Calculated properties

formula, space group, system, functional, remark, result
Ti3Fe4Ga, P4/mmm, "(110) surface plane, film thickness 6.2 Å", GGA-PBEsol, -, surface energy 2.61 J/m^2
FeIr2Rh, Pmm2, "(110) surface, 4.3 Å film", HSE06, not the ground state, net magnetic moment μ 0.95 μB per atom
MgHgS2, Pmc21, -, TASK, -, orientationally averaged effective hole mass (harmonic average) 0.735 m_0
MoSi2-type Ti2Pd, I4/mmm, "Be substituting for Pd, 1 in 9", HSE06, -, density of states within about 0.4 eV of the Fermi energy 0.514 states/eV per atom
ScHfPd4Ga2, P-6m2, "W substituting for Hf, 1 in 4", r²SCAN, -, unit cell dimension a 4.266 angstrom; c-axis lattice parameter 8.479 angstrom; mean dopant–neighbour distance over the 8 closest atoms 2.765 angstrom; volume change per atom -1.108 %
K2TlBr3, Immm, "(010) surface plane, film thickness 9.8 Å", r²SCAN, -, E_vac − E_VBM 5.80 eV
Zr2V3W, R-3m, "neutral vanadium-on-W antisite, periodic cell with 24 atoms", r²SCAN+SOC, -, density of states within about 0.4 eV of the Fermi energy 1.519 states/eV per atom
CaMnF6, Fm-3m, "(001) surface plane, film thickness 12.1 Å", PBEsol+U, doubtful: it includes the strain energy of another functional's geometry, surface energy 0.35 J/m^2